DFT results

Calculations on Ru4Cu3Ag2 (Imm2) with PBEsol yield a volume of 13.4 Å³/atom.

With r2SCAN+D3(BJ), we obtain for ordered Hf0.8Zr0.2S2 (C2/m, monoclinic) (+1.5% shear strain between [010] and [001]) an orientationally averaged effective hole mass (harmonic average) of 0.783 m0, an energy relative to the unstrained structure of 0.860 meV atom⁻¹ and a shear stress component of 0.827 GPa.

With HSE06, we obtain for ordered Hf0.125Ti0.875O2 (P1, triclinic) a calculated minimum vertical band gap of 3.936 eV.

With r2SCAN+rVV10, we obtain for CsNaTa2O6 (Amm2, orthorhombic) (remark: doubtful) an orientationally averaged effective hole mass (harmonic average) of 1.655 m0.

With HSE06+D3, we obtain for carbon oxysulfide (R3m, rhombohedral) (at 4.5 GPa) a calculated band gap of 5.45 eV.

Calculations on Mn3Sn (Fm-3m, cubic) with r2SCAN+rVV10 (remark: not the ground state) yield a net spin moment of 2.74 μ_B/atom.

Calculations on 4H-Ag (P63/mmc) (+3% shear strain between [1-100] and [11-20]) with LDA yield a density of states within about 0.2 eV of the Fermi energy of 0.271 states/eV per atom and an avg. Fermi velocity vF of 13.99 10⁵ m/s.

With PBEsol, we obtain for MoO3 (Cc) a median optical excitation energy of 4.481 eV.

With HSE06, we obtain for Mg6Te5Se (C2/m, monoclinic) a crystal density of 4.769 g/cm^3, a mean distance to the closest neighbouring atom of 2.853 Å, a unit-cell edge length a of 7.167 Å, a cell parameter along the b axis of 12.42 Å, a c lattice constant of 7.159 Å and a lattice angle β of the conventional cell of 109.4 degrees.

With HSE06, we obtain for Mg5Hg2Se7 (R3m, rhombohedral) a calculated band gap of 1.49 eV.

Calculations on Ba2Cr4As4N (Pmmm, orthorhombic) (spins ferromagnetic) with SCAN+rVV10 yield a net spin moment of 0.97 μ_B/atom.

With vdW-DF-cx, we obtain for C6H12S2 (P-1) a calculated band gap of 2.21 eV.

With PBEsol, we obtain for K2MnF4 (Fmmm) a formation energy from the elements of -2.55 eV per atom.

With r2SCAN, we obtain for TiMoRu2 (P4/mmm, tetragonal) (-1.6% biaxial strain in the (100) plane) a volume of 14.3 Å³/atom.

Calculations on Mn2Se3 (R-3c) with PBEsol+DMFT yield a largest long-lived d-shell local moment in the paramagnetic state of 3.831 μB and a max. d-shell μ_inst of 3.998 μB.

Calculations on Ca2CN2H2 (P-3m1, trigonal) with RPA@r2SCAN yield a formation energy from the elements of -0.78 eV per atom.

With MACE-MPA-0 (machine-learned potential), we obtain for RuW3Ni2Co2Al8 (Fmmm) (remark: doubtful: it relaxed to a cell whose proportions differ from the given one's by over 8%) a volume of 13.3 Å³/atom.

Calculations on MgCoNi3O8 (R-3m, rhombohedral) (+3% biaxial strain in the (11-20) plane, other dimensions held) with LDA yield a density of states within about 0.4 eV of the Fermi energy of 0.705 states/eV per atom.

Calculations on Fe12Mn3Ni (Pm-3m, cubic) with PET-OMat-S (machine-learned potential) yield a formation energy from the elements of 0.05 eV per atom.

With HISS, we obtain for Y9Al3SO2 (P-3m1, trigonal) (+1.5% uniaxial strain along [0001], other dimensions held) a calculated band gap of 0.00 eV.

Calculations on ScTaO4 (P21) with PBEsol (remark: doubtful) yield an orientationally averaged effective hole mass (harmonic average) of 3.387 m0.

Calculations on LuGaO3 (Imma) with HSE06 yield a CBM effective mass of 0.37 m0.

Calculations on Ti2Sn (P63/mmc, hexagonal) with PBEsol yield a C44 of 54.30 GPa, a νH of 0.280, a longitudinal sound speed in the polycrystalline material of 5.620 km s⁻¹, a polycrystalline shear wave velocity of 3.108 km s⁻¹ and a θD from elastic constants of 395.7 K.

Calculations on Hf5Al4 (P63/mcm) with HSEsol yield a calculated band gap of 0.00 eV.